Crystal  Symmetry  Case  Functional  Remark  Result
hydroxylated α-Al2O3(0001), with 15.3 bridging OH per nm²  -  Cr atom (in C5CrO5; bonded to 5 C, and to O of the surface) of the adsorbed product of the step Cr(CO)6 → Cr(CO)5* + CO, coverage 0.73 per nm²  PBEsol ΔSCF on r2SCAN+rVV10 geometries  not checked against measurements; the product may have lower forms; less sure for a transition metal in a compound  core-level Cr 2p3/2 binding-energy shift (relative to Cr bonded to 6 C in gaseous Cr(CO)6) -2.08 eV
α-cristobalite SiO2(101) with 4.9 single silanols per nm²  -  reaction Ta-O-H* + AlMe3 → Ta-O-AlMe2* + CH4 (next cycle's ligand exchange; following O-H* + TaCl5 → O-TaCl4* + HCl and then O-TaCl4* + H2O → O-TaCl3(OH)* + HCl and then O-TaCl3(OH)* + H2O → O-TaCl2(OH)2* + HCl and then O-TaCl2(OH)2* + H2O → O-TaCl(OH)3* + HCl and then O-TaCl(OH)3* + H2O → O-Ta(OH)4* + HCl; the grafted Ta is bonded to one O and one OH of the surface), 1.63 nm² cell  HSE06-D3(BJ)//r2SCAN+rVV10  r2SCAN+rVV10 missed its lab check on barriers  activation barrier (from the adsorbed state) 0.78 eV; transition-state energy (relative to the separated reactants) -0.71 eV; reverse barrier (from the adsorbed products) 2.03 eV
single interstitial Bi atom in a-Ru₇₂B₂₈  -  initial guess: largest voids, structure relaxed, mean across sites  PBEsol on r2SCAN geometries  the same calculation in r2SCAN missed its lab check; a learned potential made the glass; some hops end in hardly any well; single hops understate the barrier to diffusion  barrier of the easiest single hop 2.47 eV
ZrHfO₄  Pc, #7  defect pair of a missing O atom and a Sr-on-Hf substitution, polar orthorhombic phase, Hf and Zr in alternate (001) planes, charge -1, spin 1/2, on the O site with 2 Hf and 1 Zr at a mean 2.11 Å, about C1 symmetry, nucleus: Zr with 6 O at 2.03 to 2.24 Å, with the most spin  r2SCAN on HSE06 geometries  the isotropic part lacks core polarization; in a test radical the isotropic part was over 25% off the all-electron value  axial ⁹¹Zr hyperfine coupling b (A∥ = a + 2b) -14.0 MHz
undercoordinated As with one dangling bond, two bonds to Ga and one to Al near the interface of Al₂O₃-capped, As-terminated GaAs(001)  -  1.0 Å into the GaAs from interface 2, the lower As-terminated (001) face of GaAs against Al2O3, total charge +1, reaction: among the atoms of As-H, a step that breaks As-H and forms As-H and As-As  DFT-r2SCAN  one path at one site in one model; a more direct path may be much lower; not checked against measurements  energy of the transition state relative to the neutral passivated site alone and a hole at the valence edge of GaAs 1.17 eV
the reaction H2O* + I* → HI* + OH* on Al/Cu-terminated θ-CuAl2(101)  -  -  harmonic transition-state theory on optB88-vdW//rev-vdW-DF2  the same calculation in rev-vdW-DF2 missed its lab check on barriers  log10 of the forward rate constant in s⁻¹ (200 °C, per site at unit coverages) 5.8; log10 of the forward rate constant in s⁻¹ (300 °C, per site at unit coverages) 7.0; log10 of the forward rate constant in s⁻¹ (400 °C, per site at unit coverages) 7.8; log10 of the backward rate constant in s⁻¹ (300 °C, per site at unit coverages) 11.6
aqueous cleavage of the Sn-O bond of Sn(OH)3-OIn(OH)2(H2O) (a cluster model of an oxide of In, Ga, Zn or Sn, such as IGZO or ITO) by oxalic acid  -  3 additional explicit water molecules, 1 M etchant, pathway in which the metal first binds the incoming group  PBE0-D3(BJ)/SMD//B3LYP-D4  this method missed its lab check; the change with temperature is unreliable; the metal has fewer neighbors than in many solids, so may react far more easily than its film; the metal may hold too few waters; ωB97M-V's barriers on metals are below measured ones; forms with a further bridge, which can be much lower, were left out  log10 of the Eyring rate per bond in s⁻¹ (80 °C, 1 mol/L of etchant) 2.6
amorphous In-Zn oxide (In:Zn = 5:1)  -  O atom (bonded to 4 In; 2.71 Å from the defect) at an O vacancy holding two H (charge 0; as two H on metals; the missing O was bonded to 3 In; nearest metals In at 1.8 Å, In at 2.2 Å, In at 2.3 Å, In at 3.1 Å and In at 3.3 Å)  DFT-r2SCAN  not checked against measurements; a learned potential made the glass; includes a lasting rearrangement of the glass; with the core hole its sign may differ  initial-state O 1s binding-energy shift (relative to its element's mean in the defect-free film) 0.27 eV; initial-state O 1s binding-energy shift (relative to the same atom without the defect) 0.25 eV
Al₀.₆₇Sc₀.₃₃N in the zinc blende structure with P on 2.08% of anion sites  -  0 GPa, Al₃₂Sc₁₆PN₄₇ quasirandom supercell, single configuration  DFT (LDA)  the same calculation in HSE06 missed its lab check  computed band gap (counting any defect levels) 2.2 eV
transition state of oxygen in-diffusion at the Ni–Si-terminated NiSi(010) surface  -  axes b < a < c, the most weakly bound atom of an adsorbed layer of 10.4 O atoms/nm² (6 per cell), with the others left on the surface, between its most stable site up to 2.15 Å deep and that 2.15 to 4.3 Å deep  rev-vdW-DF2  -  largest displacement of a host atom (in the cell, from all its O atoms together) 1.26 Å; strain energy of the host lattice (in the cell, from all its O atoms together) 4.16 eV
bare Ru(0001)  -  band of the C-H stretch of CH2 bonded to three Ru (the lower in wavenumber of 2 such; one mode per cell) at the reacting site after the step Me* → CH2* + H* (earlier: Me is adsorbed alone), 1.0 nm² cell  DFT-PBEsol  the product may have lower forms  mean length of the stretching bonds 1.238 Å
amorphous oxide of In and Zn in the atomic ratio 1:2  -  O atom (bonded to 2 In and 2 Zn at 2.00 to 2.22 Å) (the lower in coupling of 2 such), quenched sample no. 7, free of defects  DFT-r2SCAN  such values missed their lab check; a learned potential made the glass  quadrupole coupling C_Q of ¹⁷O -2.78 MHz; field-gradient asymmetry η 0.69
gaseous Fe2(CO)6(Se2)  -  from the crystal, s.g. P1̄, 2 f.u./primitive cell  r2SCAN on an unrelaxed geometry taken from a crystal  -  energy of the S = 1 state relative to the S = 0 state 178 kJ/mol; energy of the S = 2 state relative to the S = 0 state 375 kJ/mol; energy of the S = 3 state relative to the S = 0 state 586 kJ/mol; energy of the S = 4 state relative to the S = 0 state 918 kJ/mol; energy of the S = 5 state relative to the S = 0 state 1223 kJ/mol
single interstitial La atom in a-ZrSiO₄  -  q = +3, ensemble mean over amorphous models, lowest-energy site in each  DFT-r2SCAN  this method missed its lab check; a learned potential made the glass  distance from La to its nearest atom 2.31 Å
amorphous oxide of Ga and Zn in the atomic ratio 1:1  -  O atom (neighbours Ga at 1.89 Å (which has 4 O), Ga at 1.97 Å (4 O), Zn at 1.97 Å (4 O), Zn at 2.29 Å (4 O); 2.53 Å from the defect) at an O vacancy holding one H (charge +1; as H on metal; the missing O was bonded to 1 Ga and 3 Zn; nearest metals Zn at 1.7 Å, Zn at 2.0 Å, Ga at 2.1 Å, Zn at 2.9 Å and Ga at 3.4 Å)  r2SCAN ΔSCF  not checked against measurements; a learned potential made the glass; without the cell's charged background, about 0.2 eV higher per unit of positive charge  core-level O 1s binding-energy shift (relative to its element's mean in the defect-free film) -0.07 eV
hydroxylated anatase TiO₂(001) surface (4.7 terminal OH/nm²)  -  C atom (in C2H6Ga; bonded to 3 H and Ga; one of 2 alike) of the adsorbed product of the step O-H* + GaMe3 → O-GaMe2* + CH4, adsorbed at a surface density of 0.78 × 10¹⁴ per cm²  r2SCAN+rVV10  the real surface's full reconstruction is left out; the product may have lower forms  bond length C-H 1.09 Å; bond length C-Ga 1.95 Å; height above the adsorbate-free surface's top heavy atom 2.2 Å
HF-adsorbed β-Si₃N₄(0001) (rearranged, initially clean, 1.3 molecules/nm²)  -  cell area 1.50 nm²  r2SCAN+rVV10  from a provisional projection  mean ICOHP of the intact back bonds to Si before the modification (surface N bonded to 1 H of the added atoms) -10.50 eV; mean ICOHP of the intact back bonds to Si after the modification (surface N bonded to 1 H of the added atoms) -8.39 eV
beta-Ga₂O₃  -  defect pair of a missing O atom and a Ca-on-Ga substitution, defect charge +2, electron spin 1/2, Ga site with 4 Ga–O bonds averaging 1.84 Å and O site with 3 O–Ga bonds averaging 1.91 Å, symmetry approx. C1  r2SCAN on HSE06 geometries  -  net spin on all the Ca atoms 0.00 electrons; net spin on all the Ga atoms -0.02 electrons; net spin on all the O atoms 1.03 electrons
Be/Zr co-doped rocksalt GaN with 25% Be and 25% Zr on the cation sites  -  0 GPa, Ga₂₄Be₁₂Zr₁₂N₄₈ quasirandom supercell, single configuration  HSE06 on r2SCAN+rVV10 geometries  this method missed its lab check  computed band gap (counting any defect levels) 3.0 eV
Mg diffusion along the coincidence interface of Cu(111) with O-terminated α-quartz SiO2(0001)  -  matched at 4:1 surface cells, rotated by 0°, SiO2 strained by 2.8% and 2.8%  DFT-r2SCAN  this method missed its lab check; an idealized interface  migration barrier of the pair of substitutional Mg and a vacancy on Cu sites (along [-101]) 2.61 eV; migration barrier of the pair of substitutional Mg and a vacancy on Cu sites (along [1-21]) 2.61 eV; migration barrier of the Mg interstitial or interstitialcy (along [-101]) 1.25 eV
Ca+Sn co-substituted GaN in the zinc blende structure (cation site fractions: Ca 4.17%, Sn 4.17%)  -  0 GPa, Ga₄₄Ca₂Sn₂N₄₈ quasirandom supercell, single configuration  HSE06 on r2SCAN+rVV10 geometries  not checked against measurements  energy relative to the wurtzite phase 33.7 meV per formula unit
180° polarization domain wall on (101̄0) in wurtzite-structure Al₀.₇₄₁Zn₀.₁₃₀Ti₀.₁₃₀N  -  inversion boundary IDB* with zigzag structure, one sample of random alloy disorder on 216 sites  HSE06 on r2SCAN+rVV10 geometries  not checked against measurements  wall energy 186 mJ/m²; mean barrier for the wall to move one step, held flat 387 mJ/m²
adsorbate-free monoclinic HfO₂(1̄11)  -  band of the antisymmetric C-H stretch of CH3 bonded to N (the 2nd highest in wavenumber of 3 such; 2 modes per cell) at the reacting site after the step SiMe2(NMe2)2 → SiMe2(NMe2)* + NMe2*, simulation cell of 1.3 nm²  rev-vdW-DF2  the product may have lower forms  mean length of the stretching bonds 1.104 Å
diamond cubic Si  Fd3̄m, #227  defect pair of Se on a lattice site and Au on a lattice site, ground-state configuration in each charge state  DD-r2SCAN  the spin is unsure  relaxation volume (charge +1, Fermi level at the valence band top) 8.9 Å³; relaxation volume (charge +1, Fermi level at the conduction band bottom) 6.2 Å³; slope of the formation energy with tensile biaxial strain in the (001) plane (charge +1, Fermi level at the valence band top) -70 meV/%; slope of the formation energy with tensile strain under uniaxial stress along [110] (charge +1, Fermi level at the valence band top, minimum over orientations) -59 meV/%; slope of the formation energy with tensile strain under uniaxial stress along [110] (charge +1, Fermi level at the valence band top, maximum over orientations) -6 meV/%